Simulation summary

We ran dielectric-dependent range-separated hybrid r²SCAN on NH2 on Se's site in free-standing monolayer 2H-MoSe2 (remark: such values missed their lab check) and found that its E(+/0) - E_VBM is 1.29 eV, its E_CBM - E(+/0) is 1.15 eV, its CTL (+1/0) w.r.t. vacuum is -4.70 eV, its E(0/−) - E_VBM is 2.20 eV, its E_CBM - E(0/−) is 0.23 eV and its CTL (0/-1) w.r.t. vacuum is -3.78 eV.
When a Cl atom occupying an O lattice site (ClO) in rhombohedral LaAlO3 is calculated with DD-RSH-CAM + a hydrogenic model with r²SCAN's band mass (remark: r2SCAN misplaces the host's 4f levels; the host's gap may be too wide; this method missed its lab check), the E(+/0) - E_VBM is 6.37 eV and the E_CBM - E(+/0) is 0.01 eV.
When W vacancy in freestanding monolayer 2H-WS2 is calculated with r²SCAN+rVV10 with spin–orbit coupling (remark: such values missed their lab check), the E(−/2−) - E_VBM is 1.92 eV, the E_CBM - E(−/2−) is -0.21 eV and the CTL (-1/-2) w.r.t. vacuum is -3.80 eV.
We ran r2SCAN meta-GGA on Re on Hf's site in monoclinic HfO2 (P21/c) (net spin 1 μB at charge +2 and 2 μB at charge +1) (remark: this method missed its lab check) and found that its E(2+/+) - E_VBM is 1.29 eV and its E_CBM - E(2+/+) is 3.29 eV.
When an oxygen divacancy (VO–VO) in HfZrO4 (Pc) (an ordered alloy, in its lowest form at each charge) is calculated with r2SCAN meta-GGA (remark: its two charges lie on unlike sites or axes; not checked against measurements), the E(0/2−) - E_VBM is 4.13 eV, the d(ET − EV)/dp, 0/-2 level is 13 meV/GPa and the pressure dependence of the (0/-2) level depth below EC, d(EC − ET)/dP is 0 meV/GPa.
When an Er atom occupying a Si lattice site (ErSi) in sinoite (Si2ON2) is calculated with HSE06 hybrid DFT (remark: the host's gap may be too narrow; not checked against measurements; 4f levels left out), the E(0/−) - E_VBM is 0.96 eV and the E_CBM - E(0/−) is 5.64 eV.
When interstitial B in Si2CN4 (Aea2) is calculated with HSE06 hybrid DFT (remark: a lower state may be missing; the carriers may be the host's own; a charge may not be stable; the host's gap may be too narrow; this method missed its lab check), the E(2−/3−) - E_VBM is 5.04 eV and the E_CBM - E(2−/3−) is 0.77 eV.
We ran r2SCAN meta-GGA on a Rh atom occupying a Si lattice site (RhSi) in 4H-SiC (in its lowest form at each charge) (remark: not checked against measurements) and found that its E(+/0) - E_VBM is 1.26 eV, its d(ET − EV)/dp, +1/0 level is 5 meV/GPa and its pressure dependence of the (+1/0) level depth below EC, d(EC − ET)/dP is -3 meV/GPa.
We ran r²SCAN with HSE06 band edges on interstitial Ta in cubic BAs (F-43m) (remark: a lower state may be missing; spin-orbit coupling matters here, and is left out; less sure for a partly filled d or f shell; a charge may not be stable) and found that its E(2+/+) - E_VBM is 0.10 eV and its E_CBM - E(2+/+) is 1.72 eV.
We ran HISS on the F–Au complex (F_i–Au_Si) in Si (net spin 2 μB at charge 0 and 1 μB at charge -1) (remark: it has rearranged away from the named sites; the spin is unsure; this method missed its lab check) and found that its E(0/−) - E_VBM is 1.08 eV and its E_CBM - E(0/−) is 0.35 eV.
We ran HISS on a Mn atom occupying a Si lattice site (MnSi) in beta-Si3N4 (net spin 4 μB at charge -1 and 5 μB at charge -2) (remark: this method missed its lab check) and found that its E(−/2−) - E_VBM is 3.12 eV and its E_CBM - E(−/2−) is 3.50 eV.
We ran r²SCAN+rVV10 with HSE06 band edges + a hydrogenic model with r²SCAN's band mass on P on O's site in α-SnO (P4/nmm) (remark: an unsure finite-size correction; this method missed its lab check) and found that its E(0/−) - E_VBM is 0.11 eV and its E_CBM - E(0/−) is 0.16 eV.
We ran DD-RSH-CAM on a Cu atom occupying an Al lattice site (CuAl) in rhombohedral AlF3 (remark: less sure for a partly filled d or f shell; the host's gap may be too wide; this method missed its lab check) and found that its E(0/−) - E_VBM is 7.21 eV, its E_CBM - E(0/−) is 8.31 eV, its E(−/2−) - E_VBM is 14.15 eV and its E_CBM - E(−/2−) is 1.36 eV.
We ran DD-RSH-CAM on a Hf atom occupying an Al lattice site (HfAl) in YAl3N4 (Cm) (an ordered alloy, on the 2a site with 4 N neighbours at a mean 1.95 Å) (remark: spin-orbit coupling matters here, and is left out; less sure for a partly filled d or f shell; this method missed its lab check) and found that its E(+/0) - E_VBM is 4.11 eV and its E_CBM - E(+/0) is 0.16 eV.
When an Au atom occupying a B lattice site (AuB) in hexagonal BN is calculated with HSE06 hybrid DFT (remark: spin-orbit coupling matters here, and is left out; less sure for a partly filled d or f shell; the host's gap may be too narrow), the E(+/0) - E_VBM is 0.83 eV, the E_CBM - E(+/0) is 4.68 eV, the E(0/−) - E_VBM is 2.94 eV, the E_CBM - E(0/−) is 2.57 eV, the E(−/2−) - E_VBM is 3.62 eV and the E_CBM - E(−/2−) is 1.89 eV.
When a Bi atom occupying a Zn lattice site (BiZn) in Zn2SnO4 (P4_122) (on the 4c site with 4 O neighbours at a mean 1.99 Å) is calculated with DD-RSH-CAM + a hydrogenic model with r²SCAN's band mass (remark: spin-orbit coupling matters here, and is left out; the host's gap may be too wide), the E(+/0) - E_VBM is 4.75 eV and the E_CBM - E(+/0) is 0.03 eV.
When the N_O defect in a-In-Zn-O (In/Zn = 1/1) (at an O site originally bonded to Zn at 1.97 Å, Zn at 1.98 Å, Zn at 2.02 Å, In at 2.21 Å) is calculated with r2SCAN meta-GGA (remark: a learned potential made the glass; not checked against measurements, and a related check on crystals missed; one site in one model), the E(+/−) - E_VBM is 0.39 eV.
We ran r2SCAN meta-GGA on a single Ba impurity in carbon-doped silicon oxide (SiCOH) with 25% CH2 bridging (mean over cells' lowest sites) (remark: not checked against measurements; the glass is a bond-switching model) and found that its E(2+/0) - E_VBM is 3.27 eV.
We ran DD-r²SCAN on a substitutional Pt dopant (PtGe) in Ge (net spin 1 μB at charge +1 and 0 μB at charge 0) (remark: the spin is unsure) and found that its E(+/0) - E_VBM is 0.07 eV and its E_CBM - E(+/0) is 0.63 eV. As measured, Ge (Fd-3m) has a defect level below the conduction band of 0.21 eV (for Pt, electron trap, donor assignment questioned, DLTS) and a defect level below the conduction band of 0.17 eV (for Pt, electron trap, donor assignment questioned, DLTS).
When a N atom occupying an O lattice site (NO) in yttrium aluminum garnet (Y3Al5O12) is calculated with G0W0 from r²SCAN + r²SCAN relaxation energies (remark: the host's gap may be too narrow; not converged with the cell's size; not checked against measurements), the E(0/−) - E_VBM is 3.33 eV.
When the vacancy–F complex (VGa–FN) in GaN (net spin 1 μB at charge 0 and 0 μB at charge -1) is calculated with DD-r²SCAN, the E(0/−) - E_VBM is 1.82 eV and the E_CBM - E(0/−) is 1.87 eV.
We ran HSE06 hybrid DFT on interstitial O (O_i) in CaF2 (Fm-3m) (remark: a lower state may be missing; the guest may have taken a host atom's site; the host's gap may be too narrow; this method missed its lab check) and found that its E(0/−) - E_VBM is 3.85 eV, its E_CBM - E(0/−) is 5.59 eV, its E(−/2−) - E_VBM is 4.98 eV and its E_CBM - E(−/2−) is 4.47 eV.
When interstitial Pd (Pd_i) in t-ZrO2 is calculated with DD-RSH-CAM (remark: a lower state may be missing; less sure for a partly filled d or f shell; this method missed its lab check), the E(4+/2+) - E_VBM is 2.56 eV, the E_CBM - E(4+/2+) is 4.11 eV, the E(2+/+) - E_VBM is 3.48 eV, the E_CBM - E(2+/+) is 3.18 eV, the E(+/0) - E_VBM is 3.96 eV and the E_CBM - E(+/0) is 2.71 eV.
When interstitial O in amorphous In-Ga-O with an In/Ga atomic ratio of 2/1 (at a site where it rests at charge 0 as a peroxide ion, with O bonded to In at 2.18 Å, In at 2.23 Å, In at 2.26 Å, and O bonded to In at 2.17 Å, In at 2.43 Å, In at 2.56 Å) is calculated with HSE06 hybrid DFT (remark: a learned potential made the glass; not checked against measurements, and a related check on crystals missed; one site in one model), the E(0/2−) - E_VBM is 1.79 eV.